| compound | symmetry | functional | result |
|---|---|---|---|
| monoclinic LuSbO2S | P2/c | PBE | magnetic moment 0.00 μB/atom |
| monoclinic aluminum metaborate | C2/c | r2SCAN+rVV10 | formation energy -2.74 eV/atom |
| orthorhombic B4O5F2 | Cmc2_1 | r2SCAN | formation energy -2.66 eV/atom |
| Lu2Se3 | Pnma | r2SCAN | shear modulus 39 GPa; Young's modulus 100 GPa |
| tetragonal ZnNa2SiS4 | I-4 | HSE06 | calculated band gap 4.43 eV |
| orthorhombic TaCsSe3 | Cmc2_1 | HSE06 | calculated band gap 0.52 eV |
| GaCrWO6 | Pbcn | r2SCAN+U | volume 10.2 Å³/atom |
| hexagonal Be3Eu4Si5 | P-6m2 | r2SCAN | formation energy -0.54 eV/atom |